At the LDA on r2SCAN+rVV10 geometries level, a free-standing (100) slab of tetragonal (P42/nmc) ZrO2 with 8 cation layers (indexed in a 3.6 × 3.6 × 5.2 Å basis, double-sided replacement of oxygen with NH, 3 per side per 37 Å² cell) (remark: not checked against measurements) shows a bulk energy difference ΔE, parent phase minus monoclinic (P21/c) phase of 54.7 meV per cation.

According to one-shot HSE06 on r2SCAN+rVV10 orbitals and geometries, a free-standing (110) slab of tetragonal (P42/nmc) HfO2 with 6 cation layers (2 adsorbed H2O per face per 26 Å² surface unit cell, indices based on a 3.6 × 3.6 × 5.2 Å unit cell) (remark: not checked against measurements) has a bulk energy difference ΔE, parent phase minus monoclinic (P21/c) phase of 155.5 meV per cation.

At the LDA on r2SCAN+rVV10 geometries level, a free-standing (100) slab of tetragonal (P42/nmc) Hf0.5Zr0.5O2 with 8 cation layers (indexed with a = 3.6 Å, b = 3.6 Å, c = 5.2 Å, Hf and Zr on alternating planes, each surface with 1 NH in place of O per 37 Å²) (remark: not checked against measurements) shows a bulk energy difference ΔE, parent phase minus monoclinic (P21/c) phase of 84.5 meV per cation.